Relaxed structures from a DFT study of these cases:
- a 2-atom Fe cluster on Ru(0001), with a quarter layer of O in hcp hollows (2×2)
- a single Fe adatom on Ru(0001), with a quarter layer of O in hcp hollows (2×2)
- a 3-atom Fe cluster on Ru(0001), with a quarter layer of O in hcp hollows (2×2)

They can include metastable forms and reference structures, such as a clean host or a free molecule. Learned potentials proposed many of the starting structures, and made any amorphous part.

A slab (FeO4Ru64, net moment 5.6 μB), relaxed in r2SCAN+rVV10 with the first 32 atoms held:
69
Lattice="10.788 0 0 -5.394 9.3427 0 0 0 26" pbc="T T F"
Ru -0.004 1.56 2
Ru 2.693 1.56 2
Ru 5.39 1.56 2
Ru 8.087 1.56 2
Ru -1.353 3.896 2
Ru 1.344 3.896 2
Ru 4.041 3.896 2
Ru 6.738 3.896 2
Ru -2.701 6.231 2
Ru -0.004 6.231 2
Ru 2.693 6.231 2
Ru 5.39 6.231 2
Ru -4.05 8.567 2
Ru -1.353 8.567 2
Ru 1.344 8.567 2
Ru 4.041 8.567 2
Ru 1.344 0.781 4.126
Ru 4.041 0.781 4.126
Ru 6.738 0.781 4.126
Ru 9.435 0.781 4.126
Ru -0.004 3.117 4.126
Ru 2.693 3.117 4.126
Ru 5.39 3.117 4.126
Ru 8.087 3.117 4.126
Ru -1.353 5.453 4.126
Ru 1.344 5.453 4.126
Ru 4.041 5.453 4.126
Ru 6.738 5.453 4.126
Ru -2.701 7.788 4.126
Ru -0.004 7.788 4.126
Ru 2.693 7.788 4.126
Ru 5.39 7.788 4.126
Ru -0.002 1.558 6.222
Ru 5.395 1.559 6.221
Ru 6.702 3.916 6.238
Ru -2.698 6.227 6.221
Ru 2.688 6.234 6.226
Ru 2.694 1.534 6.266
Ru 8.09 1.525 6.262
Ru -1.32 3.91 6.262
Ru 1.334 3.912 6.25
Ru 4.06 3.906 6.271
Ru -0.005 6.202 6.274
Ru 5.39 6.209 6.271
Ru -4.026 8.578 6.266
Ru -1.374 8.579 6.271
Ru 1.369 8.582 6.274
Ru 4.021 8.568 6.25
Ru 2.682 3.114 8.268
Ru 8.074 3.124 8.265
Ru -0.001 7.786 8.273
Ru 5.387 7.799 8.268
Ru 1.433 0.73 8.373
Ru 3.958 0.736 8.365
Ru 6.816 0.741 8.392
Ru 9.372 0.716 8.396
Ru 0.021 3.204 8.396
Ru 5.396 3.209 8.367
Ru -1.279 5.405 8.392
Ru 1.262 5.408 8.366
Ru 4.123 5.406 8.366
Ru 6.661 5.401 8.367
Ru -2.704 7.883 8.365
Ru 2.69 7.881 8.366
O 5.364 1.552 9.5
O 2.692 6.232 9.492
O -2.707 6.258 9.5
O 0.045 1.532 9.658
Fe 9.213 2.467 10.263

A slab (FeO4Ru64, net moment 6.1 μB), relaxed in r2SCAN+rVV10 with the first 32 atoms held:
69
Lattice="10.788 0 0 -5.394 9.3427 0 0 0 26" pbc="T T F"
Ru -0.004 1.56 2
Ru 2.693 1.56 2
Ru 5.39 1.56 2
Ru 8.087 1.56 2
Ru -1.353 3.896 2
Ru 1.344 3.896 2
Ru 4.041 3.896 2
Ru 6.738 3.896 2
Ru -2.701 6.231 2
Ru -0.004 6.231 2
Ru 2.693 6.231 2
Ru 5.39 6.231 2
Ru -4.05 8.567 2
Ru -1.353 8.567 2
Ru 1.344 8.567 2
Ru 4.041 8.567 2
Ru 1.344 0.781 4.126
Ru 4.041 0.781 4.126
Ru 6.738 0.781 4.126
Ru 9.435 0.781 4.126
Ru -0.004 3.117 4.126
Ru 2.693 3.117 4.126
Ru 5.39 3.117 4.126
Ru 8.087 3.117 4.126
Ru -1.353 5.453 4.126
Ru 1.344 5.453 4.126
Ru 4.041 5.453 4.126
Ru 6.738 5.453 4.126
Ru -2.701 7.788 4.126
Ru -0.004 7.788 4.126
Ru 2.693 7.788 4.126
Ru 5.39 7.788 4.126
Ru -0.004 1.556 6.214
Ru 5.388 1.561 6.217
Ru -2.697 6.229 6.228
Ru 2.697 6.233 6.215
Ru 2.692 1.528 6.258
Ru 8.085 1.535 6.269
Ru -1.335 3.909 6.265
Ru 1.319 3.91 6.271
Ru 4.068 3.912 6.258
Ru 6.714 3.909 6.269
Ru -0.007 6.21 6.265
Ru 5.392 6.21 6.275
Ru -4.03 8.575 6.275
Ru -1.376 8.581 6.269
Ru 1.365 8.581 6.269
Ru 4.018 8.581 6.269
Ru 2.712 3.106 8.288
Ru 8.092 3.117 8.272
Ru -0.002 7.784 8.272
Ru 5.388 7.789 8.276
Ru 1.427 0.734 8.381
Ru 3.962 0.739 8.37
Ru 6.821 0.734 8.364
Ru 9.353 0.733 8.366
Ru -0.03 3.166 8.391
Ru 5.387 3.207 8.37
Ru -1.275 5.408 8.37
Ru 1.289 5.45 8.391
Ru 4.124 5.405 8.381
Ru 6.663 5.402 8.367
Ru -2.695 7.879 8.367
Ru 2.694 7.884 8.366
O -0.033 1.49 9.546
O 5.4 1.554 9.497
O -2.703 6.232 9.499
O 2.739 6.292 9.545
Fe 1.458 3.829 10.241

A slab (FeO4Ru64, net moment 3.5 μB), relaxed in RPBE with the first 32 atoms held:
69
Lattice="10.788 0 0 -5.394 9.3427 0 0 0 26" pbc="T T F"
Ru -0.004 1.56 2
Ru 2.693 1.56 2
Ru 5.39 1.56 2
Ru 8.087 1.56 2
Ru -1.353 3.896 2
Ru 1.344 3.896 2
Ru 4.041 3.896 2
Ru 6.738 3.896 2
Ru -2.701 6.231 2
Ru -0.004 6.231 2
Ru 2.693 6.231 2
Ru 5.39 6.231 2
Ru -4.05 8.567 2
Ru -1.353 8.567 2
Ru 1.344 8.567 2
Ru 4.041 8.567 2
Ru 1.344 0.781 4.126
Ru 4.041 0.781 4.126
Ru 6.738 0.781 4.126
Ru 9.435 0.781 4.126
Ru -0.004 3.117 4.126
Ru 2.693 3.117 4.126
Ru 5.39 3.117 4.126
Ru 8.087 3.117 4.126
Ru -1.353 5.453 4.126
Ru 1.344 5.453 4.126
Ru 4.041 5.453 4.126
Ru 6.738 5.453 4.126
Ru -2.701 7.788 4.126
Ru -0.004 7.788 4.126
Ru 2.693 7.788 4.126
Ru 5.39 7.788 4.126
Ru 2.694 1.538 6.316
Ru 8.089 1.532 6.313
Ru -0.003 1.559 6.263
Ru 5.394 1.558 6.262
Ru -1.327 3.908 6.313
Ru 1.335 3.91 6.302
Ru 4.058 3.904 6.324
Ru 6.708 3.913 6.288
Ru -2.697 6.228 6.262
Ru -0.006 6.205 6.327
Ru 2.689 6.234 6.266
Ru 5.391 6.212 6.324
Ru -4.03 8.577 6.316
Ru -1.37 8.577 6.323
Ru 1.366 8.581 6.327
Ru 4.024 8.567 6.302
Ru 2.682 3.114 8.357
Ru 8.076 3.123 8.363
Ru -0.002 7.787 8.366
Ru 5.387 7.799 8.357
Ru 1.42 0.738 8.468
Ru 3.967 0.741 8.462
Ru 6.806 0.745 8.494
Ru 9.385 0.721 8.497
Ru 0.023 3.191 8.497
Ru 5.395 3.2 8.464
Ru -1.287 5.412 8.494
Ru 1.27 5.413 8.463
Ru 4.112 5.412 8.464
Ru 6.669 5.407 8.464
Ru -2.704 7.873 8.462
Ru 2.69 7.872 8.463
O 2.69 6.233 9.646
O 5.358 1.553 9.656
O -2.711 6.263 9.656
O 0.04 1.534 9.83
Fe 9.179 2.487 10.391

A slab (Fe2O4Ru64, net moment 1.5 μB), relaxed in r2SCAN+rVV10 with the first 32 atoms held:
70
Lattice="10.788 0 0 -5.394 9.3427 0 0 0 26" pbc="T T F"
Ru -0.004 1.56 2
Ru 2.693 1.56 2
Ru 5.39 1.56 2
Ru 8.087 1.56 2
Ru -1.353 3.896 2
Ru 1.344 3.896 2
Ru 4.041 3.896 2
Ru 6.738 3.896 2
Ru -2.701 6.231 2
Ru -0.004 6.231 2
Ru 2.693 6.231 2
Ru 5.39 6.231 2
Ru -4.05 8.567 2
Ru -1.353 8.567 2
Ru 1.344 8.567 2
Ru 4.041 8.567 2
Ru 1.344 0.781 4.126
Ru 4.041 0.781 4.126
Ru 6.738 0.781 4.126
Ru 9.435 0.781 4.126
Ru -0.004 3.117 4.126
Ru 2.693 3.117 4.126
Ru 5.39 3.117 4.126
Ru 8.087 3.117 4.126
Ru -1.353 5.453 4.126
Ru 1.344 5.453 4.126
Ru 4.041 5.453 4.126
Ru 6.738 5.453 4.126
Ru -2.701 7.788 4.126
Ru -0.004 7.788 4.126
Ru 2.693 7.788 4.126
Ru 5.39 7.788 4.126
Ru 2.704 1.543 6.234
Ru 8.077 1.548 6.242
Ru -0.009 1.553 6.246
Ru 5.385 1.557 6.216
Ru -1.354 3.915 6.247
Ru -2.699 6.232 6.224
Ru 2.693 6.232 6.206
Ru 4.032 8.568 6.248
Ru 1.342 3.918 6.25
Ru 4.059 3.909 6.28
Ru 6.721 3.905 6.287
Ru -0.007 6.199 6.266
Ru 5.391 6.214 6.29
Ru -4.036 8.559 6.256
Ru -1.376 8.582 6.273
Ru 1.367 8.582 6.273
Ru 1.404 0.737 8.324
Ru 9.369 0.74 8.337
Ru 2.671 3.096 8.302
Ru 8.131 3.086 8.287
Ru -0.028 3.154 8.323
Ru 0.001 7.779 8.271
Ru 5.387 7.841 8.297
Ru 3.964 0.74 8.367
Ru 6.822 0.734 8.366
Ru 5.386 3.211 8.377
Ru -1.271 5.406 8.371
Ru 1.294 5.443 8.393
Ru 4.121 5.41 8.39
Ru 6.664 5.405 8.379
Ru -2.694 7.881 8.366
Ru 2.694 7.873 8.368
O 5.396 1.558 9.489
O -2.695 6.235 9.49
O 2.733 6.276 9.551
Fe 0.043 1.502 10.266
Fe 1.315 3.785 10.34
O 0.794 2.551 11.492

A slab (Fe2O4Ru64, net moment 0.2 μB), relaxed in RPBE with the first 32 atoms held:
70
Lattice="10.788 0 0 -5.394 9.3427 0 0 0 26" pbc="T T F"
Ru -0.004 1.56 2
Ru 2.693 1.56 2
Ru 5.39 1.56 2
Ru 8.087 1.56 2
Ru -1.353 3.896 2
Ru 1.344 3.896 2
Ru 4.041 3.896 2
Ru 6.738 3.896 2
Ru -2.701 6.231 2
Ru -0.004 6.231 2
Ru 2.693 6.231 2
Ru 5.39 6.231 2
Ru -4.05 8.567 2
Ru -1.353 8.567 2
Ru 1.344 8.567 2
Ru 4.041 8.567 2
Ru 1.344 0.781 4.126
Ru 4.041 0.781 4.126
Ru 6.738 0.781 4.126
Ru 9.435 0.781 4.126
Ru -0.004 3.117 4.126
Ru 2.693 3.117 4.126
Ru 5.39 3.117 4.126
Ru 8.087 3.117 4.126
Ru -1.353 5.453 4.126
Ru 1.344 5.453 4.126
Ru 4.041 5.453 4.126
Ru 6.738 5.453 4.126
Ru -2.701 7.788 4.126
Ru -0.004 7.788 4.126
Ru 2.693 7.788 4.126
Ru 5.39 7.788 4.126
Ru 2.704 1.547 6.284
Ru -0.008 1.555 6.292
Ru 5.386 1.558 6.257
Ru 8.077 1.55 6.291
Ru -1.354 3.913 6.299
Ru 1.343 3.915 6.302
Ru 4.057 3.907 6.335
Ru 6.722 3.905 6.341
Ru -2.699 6.232 6.265
Ru -0.004 6.204 6.32
Ru 2.692 6.231 6.25
Ru 5.391 6.216 6.345
Ru -4.036 8.559 6.31
Ru -1.373 8.58 6.323
Ru 1.365 8.579 6.323
Ru 4.032 8.568 6.302
Ru 1.399 0.74 8.424
Ru 9.377 0.746 8.436
Ru 2.673 3.098 8.4
Ru 8.126 3.088 8.378
Ru -0.032 3.15 8.425
Ru 0.002 7.78 8.363
Ru 5.388 7.838 8.39
Ru 3.978 0.743 8.464
Ru 6.812 0.738 8.463
Ru 5.387 3.202 8.477
Ru -1.283 5.415 8.47
Ru 1.303 5.446 8.504
Ru 4.115 5.417 8.491
Ru 6.672 5.411 8.478
Ru -2.691 7.869 8.463
Ru 2.692 7.863 8.467
O 5.399 1.558 9.648
O -2.699 6.236 9.65
O 2.735 6.28 9.708
Fe 0.072 1.494 10.381
Fe 1.315 3.739 10.463
O 0.773 2.536 11.663

A slab (Fe3O4Ru64, net moment 5.3 μB), relaxed in r2SCAN+rVV10 with the first 32 atoms held:
71
Lattice="10.788 0 0 -5.394 9.3427 0 0 0 26" pbc="T T F"
Ru -0.004 1.56 2
Ru 2.693 1.56 2
Ru 5.39 1.56 2
Ru 8.087 1.56 2
Ru -1.353 3.896 2
Ru 1.344 3.896 2
Ru 4.041 3.896 2
Ru 6.738 3.896 2
Ru -2.701 6.231 2
Ru -0.004 6.231 2
Ru 2.693 6.231 2
Ru 5.39 6.231 2
Ru -4.05 8.567 2
Ru -1.353 8.567 2
Ru 1.344 8.567 2
Ru 4.041 8.567 2
Ru 1.344 0.781 4.126
Ru 4.041 0.781 4.126
Ru 6.738 0.781 4.126
Ru 9.435 0.781 4.126
Ru -0.004 3.117 4.126
Ru 2.693 3.117 4.126
Ru 5.39 3.117 4.126
Ru 8.087 3.117 4.126
Ru -1.353 5.453 4.126
Ru 1.344 5.453 4.126
Ru 4.041 5.453 4.126
Ru 6.738 5.453 4.126
Ru -2.701 7.788 4.126
Ru -0.004 7.788 4.126
Ru 2.693 7.788 4.126
Ru 5.39 7.788 4.126
Ru 2.713 1.548 6.241
Ru 8.079 1.548 6.238
Ru -0.013 1.555 6.236
Ru 5.389 1.559 6.207
Ru -1.359 3.917 6.248
Ru 1.344 3.919 6.241
Ru -2.7 6.232 6.233
Ru 2.692 6.231 6.207
Ru -4.035 8.55 6.248
Ru 4.027 8.566 6.238
Ru 4.049 3.9 6.29
Ru 6.722 3.906 6.286
Ru -0.006 6.2 6.263
Ru 5.391 6.212 6.287
Ru -1.38 8.581 6.263
Ru 1.367 8.58 6.266
Ru 1.359 0.724 8.321
Ru 9.37 0.744 8.329
Ru 8.127 3.084 8.287
Ru -0.046 3.158 8.321
Ru -0.003 7.789 8.267
Ru 5.382 7.84 8.287
Ru 4.012 0.741 8.396
Ru 6.816 0.737 8.365
Ru 2.69 3.115 8.363
Ru 5.393 3.211 8.388
Ru -1.273 5.416 8.373
Ru 1.295 5.448 8.396
Ru 4.124 5.409 8.388
Ru 6.666 5.411 8.381
Ru -2.693 7.876 8.373
Ru 2.693 7.878 8.365
O 5.463 1.573 9.547
O -2.695 6.235 9.5
O 2.741 6.287 9.547
Fe -0.068 1.523 10.25
Fe 2.615 1.483 10.313
Fe 1.238 3.867 10.313
O 1.276 2.299 11.37

A slab (Fe3O4Ru64, net moment 3.4 μB), relaxed in RPBE with the first 32 atoms held:
71
Lattice="10.788 0 0 -5.394 9.3427 0 0 0 26" pbc="T T F"
Ru -0.004 1.56 2
Ru 2.693 1.56 2
Ru 5.39 1.56 2
Ru 8.087 1.56 2
Ru -1.353 3.896 2
Ru 1.344 3.896 2
Ru 4.041 3.896 2
Ru 6.738 3.896 2
Ru -2.701 6.231 2
Ru -0.004 6.231 2
Ru 2.693 6.231 2
Ru 5.39 6.231 2
Ru -4.05 8.567 2
Ru -1.353 8.567 2
Ru 1.344 8.567 2
Ru 4.041 8.567 2
Ru 1.344 0.781 4.126
Ru 4.041 0.781 4.126
Ru 6.738 0.781 4.126
Ru 9.435 0.781 4.126
Ru -0.004 3.117 4.126
Ru 2.693 3.117 4.126
Ru 5.39 3.117 4.126
Ru 8.087 3.117 4.126
Ru -1.353 5.453 4.126
Ru 1.344 5.453 4.126
Ru 4.041 5.453 4.126
Ru 6.738 5.453 4.126
Ru -2.701 7.788 4.126
Ru -0.004 7.788 4.126
Ru 2.693 7.788 4.126
Ru 5.39 7.788 4.126
Ru 5.389 1.559 6.248
Ru 2.691 6.231 6.248
Ru -0.011 1.556 6.28
Ru 2.711 1.551 6.291
Ru 8.081 1.55 6.288
Ru -1.358 3.916 6.299
Ru 1.346 3.915 6.291
Ru 4.045 3.898 6.349
Ru 6.723 3.905 6.341
Ru -2.699 6.232 6.274
Ru -0.004 6.205 6.317
Ru 5.39 6.213 6.342
Ru -4.035 8.552 6.299
Ru -1.375 8.58 6.316
Ru 1.363 8.578 6.315
Ru 4.03 8.567 6.288
Ru 1.357 0.723 8.423
Ru 9.376 0.747 8.428
Ru 8.124 3.086 8.379
Ru -0.048 3.157 8.423
Ru -0.001 7.79 8.36
Ru 5.382 7.836 8.379
Ru 4.018 0.748 8.502
Ru 6.806 0.741 8.461
Ru 2.687 3.114 8.466
Ru 5.395 3.201 8.486
Ru -1.285 5.427 8.473
Ru 1.304 5.449 8.502
Ru 4.117 5.415 8.487
Ru 6.675 5.416 8.48
Ru -2.689 7.859 8.473
Ru 2.691 7.867 8.462
O 5.466 1.573 9.702
O -2.7 6.232 9.665
O 2.743 6.29 9.702
Fe -0.036 1.541 10.354
Fe 2.575 1.472 10.446
Fe 1.209 3.837 10.446
O 1.271 2.296 11.572
